Computed values

Within HSE06 hybrid DFT, the (100) surface of tetragonal Zr₂TiGa₂ (P4/mbm) (thickness t = 3.5 Å) is found to have a magnetic moment per atom of 0.68 Bohr magnetons per atom. Within r2SCAN meta-GGA, a tantalum substitutional on titanium in ordered inverse spinel Zn₂TiO₄ (1-in-4 replacement) is found to have an a of 6.033 Å, a unit-cell parameter c of 8.448 Å, a mean distance between the dopant and its 6 nearest neighbours of 1.991 Å and a change in cell volume per atom of 1.941 %.